Computed values

| crystal | symmetry | system | experiment | method | remark | result |
|---|---|---|---|---|---|---|
| Nb4CuSi | P4/mcc, No. 124 | - | - | DFT-r2SCAN | - | shear modulus G 94 GPa; modulus of elasticity 242 GPa |
| TiGe2O6 | P4_2/mnm, No. 136 | temperature: 900, bands: hse06, carriers: holes, doping: 19 | - | strained cells' levels (r2SCAN, without spin-orbit coupling) | - | deformation potential E_def of the valence band 0.5 eV |
| ilmenite-type manganese metagermanate | R-3, No. 148 | - | MnGeO3 (orthopyroxene (enstatite type), Pbca): density 4.777 g/cm³ (X-ray lattice constants) | r2SCAN+U | - | density 5.57 g cm⁻³; formation energy with respect to competing phases -11 meV per atom |
| Ag7Hf6F31 | R-3, No. 148 | - | - | r2SCAN0 | without LO-TO splitting | highest Γ-point phonon frequency 603 cm^-1 |
| Sc3Au4Ga7 | C2/m, No. 12 | - | - | DFT-PBEsol | - | lowest Γ-point optical vibrational wavenumber 40 cm^-1; maximum phonon frequency ω_max at the Gamma point (no NAC) 238 cm^-1; frequency of Sc vibrating in phase with its periodic images 154.4 cm^-1 |
| Mg2Nb2O7 | C2/m, No. 12 | - | - | G0W0 from r2SCAN (with r2SCAN's spin-orbit coupling added) | - | calculated direct bandgap Eg,dir (G0W0 with SOC) 6.07 eV; calculated G₀W₀+SOC gap difference Eg(direct) − Eg(fundamental) 0.19 eV |
| TlSn2Te3 | P-3m1, No. 164 | spin-orbit: if heavy | - | the Boltzmann equation for a metal (on r2SCAN's electron-phonon coupling, with PBEsol's spin-orbit correction) | - | ρph(300 K) 116.08 μΩ cm; ρph(300 K) along the best-conducting direction (r2SCAN, SOC-corrected where applicable) 101.09 μΩ cm; r2SCAN electrical resistivity anisotropy ratio (max/min, including any SOC correction) 1.24; electron mean free path λ at 300 K (r2SCAN, with any SOC correction) 2.4 nm; electron Drude lifetime τD at T = 300 K from r2SCAN, with spin–orbit correction if any 4.0 fs; r2SCAN resistivity of a square wire of width 8 nm at 300 K, including any spin-orbit correction 128.7 μΩ cm |
| ZnIn5S8 | F-43m, No. 216 | - | - | r2SCAN+rVV10 | - | plasma frequency along the a axis 2.95 eV; plasma frequency for light polarized along b 2.95 eV; plasma frequency ωp along c 2.95 eV; maximum directional plasma frequency ωp,max 2.95 eV |
| MgFe3Cr8O16 | P-4m2 | - | - | r2SCAN+U | without scattering by spins | κL along a at 300 K (BTE, r2SCAN+U) 18.65 W/(m·K); κ_lat,b (300 K, BTE, r²SCAN+U) 18.65 W/(m·K); lattice thermal conductivity along the c axis at 300 K (BTE, r2SCAN+U) 17.74 W/(m·K); lattice thermal conductivity along the most conductive direction at 300 K (BTE, r2SCAN+U) 18.65 W/(m·K); κl,avg (300 K, isotopically pure, BTE, r²SCAN+U) 18.47 W/(m·K) |
| Y4Pd2InGe4 | C2/m | (20-1) surface | - | DFT-r2SCAN | - | workfunction 3.94 eV |
| Nb3C2 | Fddd | - | - | r2SCAN+rVV10 | - | heat of formation -0.65 eV atom⁻¹ |
| Y2Ni2In | P4/mbm, No. 127 | - | - | phonons alone in r2SCAN, at 300 K | - | 300 K mean free path of conduction electrons 5.12 nm; phonon-limited electrical resistivity at 300 K (r2SCAN, including any spin-orbit correction) 34.30 μΩ cm |
| BeAl2SiN4(110) surface | I-42m, No. 121 | - | - | DFT-r2SCAN | - | E_surf 2.55 J/m^2 |
| BaPd2Sn | Pmmn, No. 59 | - | - | r2SCAN+rVV10 | - | shear modulus G 19 GPa; modulus of elasticity 50 GPa |
| Sc4C3 | I-43d, No. 220 | - | - | DFT-HSE06 | - | 300 K lattice thermal conductivity (LTC) along a from the Peierls–Boltzmann equation using HSE06 11.79 W/(m·K); κ_lat along the b axis at 300 K from the phonon Boltzmann equation in HSE06 11.79 W/(m·K); κL,c (300 K, BTE, HSE06) 11.79 W/(m·K); Tr(κL)/3 of the isotope-pure crystal at 300 K from the phonon Boltzmann equation with HSE06 12.48 W/(m·K); 4-phonon scattering normalised by total scattering for heat-transporting modes at 300 K (phonon Boltzmann equation, HSE06 hybrid DFT) 11.2 %; lattice thermal conductivity along the most conductive direction at 300 K from the Boltzmann transport equation with HSE06 11.79 W/(m·K) |
| Zr9Mo4O3 | P63/mmc | - | - | DFT-HSE06 | - | calculated bandgap 0.00 eV |
| HgBeSe2 | I-42d, No. 122 | - | - | AMSET without the carriers' screening of phonons (r2SCAN's bands fitted to HSE06's, with spin-orbit coupling) | - | ratio of POP to total scattering rate for holes in the pristine crystal at T = 600 K 98 %; AMSET p-type PF_best/PF_worst at 600 K and the optimal doping for the best axis 1.1; peak thermoelectric power factor (PF) for holes along the most favorable axis calculated with AMSET at 600 K 8.4 μW/(cm K²); hole conductivity σp from AMSET (10¹⁹ holes/cm³, 600 K) 13 S/cm; hole mobility at p = 10¹⁹ cm⁻³ and 600 K (AMSET) 8 cm²/Vs |
| chalcopyrite zinc tin diphosphide | I-42d, No. 122 | - | - | HSEsol | - | volume per atom 22.2 Å³ per atom |
| In4SbP3 | Amm2, No. 38 | - | - | r2SCAN+rVV10 | - | density 5.06 g cm⁻³; formation energy with respect to competing phases 47 meV per atom; cohesion energy 3.27 eV atom⁻¹; Fermi-level density of states 0.00 per eV per atom |
| Sc2Ni3 | Cmce, No. 64 | - | - | G0W0 from r2SCAN | - | G0W0 quasiparticle lifetime of electrons 2 eV above the Fermi level 4.4 fs; G0W0 electron inelastic mean free path at 2 eV 1.1 nm; G0W0 electron inelastic mean free path at 5 eV 0.3 nm; G0W0 hole lifetime at 2 eV 4.0 fs; inelastic mean free path (IMFP) of 2 eV holes from G₀W₀ 0.6 nm |
| Ba4ZrO6 | R-3c, No. 167 | - | - | DFT-HSE06 | - | 300 K lattice thermal conductivity (LTC) along a from the Peierls–Boltzmann equation using HSE06 1.49 W/(m·K); κ_lat along the b axis at 300 K from the phonon Boltzmann equation in HSE06 1.49 W/(m·K); κL,c (300 K, BTE, HSE06) 2.38 W/(m·K); phonon MFP at 50% of cumulative κL at 300 K from the HSE06 Boltzmann transport equation 6.9 nm; Tr(κL)/3 of the isotope-pure crystal at 300 K from the phonon Boltzmann equation with HSE06 1.79 W/(m·K); 4-phonon scattering normalised by total scattering for heat-transporting modes at 300 K (phonon Boltzmann equation, HSE06 hybrid DFT) 12.3 % |
| Fe14O15 | P-1, No. 2 | - | - | r2SCAN+U | - | heat of formation -1.47 eV atom⁻¹ |
| Ga2BiAs | I-42d, No. 122 | - | - | r2SCAN+rVV10 | - | shear modulus G 35 GPa; modulus of elasticity 87 GPa |
| MgZnNiTi3O9 | P3, No. 143 | - | - | r2SCAN+U | the magnetic order is undecided | total magnetic moment per atom 0.00 μ_B/atom |
| vanadium(IV) oxide(M1) | P2_1/c, No. 14 | - | highest zone-centre phonon 710 cm⁻¹ (low-temperature phase, infrared-active, E perpendicular to a_m, infrared spectroscopy) | PBEsol+U | without LO-TO splitting | highest Γ-point phonon frequency 801 cm^-1 |
| InVO4 | Cmcm | temperature: 300, grain: 20, mass of: In, mass: 24.3 | - | Boltzmann equation in the hybrid HSE06, with In's mass set to 24.3 | - | orientationally averaged lattice thermal conductivity κ_lat with boundary scattering in 20 nm grains and a modified mass for one element (HSE06-BTE, T = 300 K) 5.99 W/(m·K) |
| MgV4Se8 | F-43m, No. 216 | - | - | DFT-r2SCAN | - | volume per atom 21.5 Å³ per atom |
| LiMnVO4 | Cmcm, No. 63 | temperature: 300, mass of: Li, mass: 63.5 | - | Boltzmann equation in r2SCAN+U, with Li's mass set to 63.5 | without scattering by spins | r2SCAN+U phonon thermal conductivity in the b direction at 300 K from the Boltzmann transport equation with one element's atomic mass changed 3.51 W/(m·K); κph ∥ c (300 K, phonon BTE, r2SCAN+U, mass of one atomic species changed) 4.32 W/(m·K) |
| MgZnO2 | R-3m, No. 166 | bands: hse06, direction: fastest, kelvin: 300, field: 300, length: 50 | - | ensemble Monte Carlo (on r2SCAN's valleys corrected by HSE06) | - | electron drift velocity vd at E = 300 kV/cm 1.87 10⁷ cm/s; ensemble-averaged electron energy at a field strength of 300 kV/cm 0.104 eV; transient electron drift velocity averaged over the initial 50 nm at 300 kV/cm 1.79 10⁷ cm/s; MC-simulated electron mobility μn along the applied field 240 cm²/Vs |
| HfNi12Zn3 | Im-3m, No. 229 | wavelength: 633, thickness: 10 | - | DFT-PBEsol | - | lowest principal plasma energy 3.78 eV; Ep,mid/Ep,max of the three principal plasma energies 1; R(633 nm) 65 %; −ε1/ε2 at 633 nm 0.30; color coordinate L* 84; red–green coordinate a* 0.00 |
| Rb3Cd7 | Cmmm | - | - | DFT-r2SCAN | - | volume per atom 34.6 Å³ per atom |
| CuMnGaSe3 | Cm | - | - | Boltzmann equation in r2SCAN | without scattering by spins | κL,max/κL,min at 300 K (r2SCAN, BTE) 1.26; smallest principal value of the lattice thermal conductivity tensor at 300 K from the Boltzmann transport equation with r²SCAN 4.98 W/(m·K); r2SCAN direction-averaged lattice thermal conductivity κL at 300 K 5.56 W/(m·K) |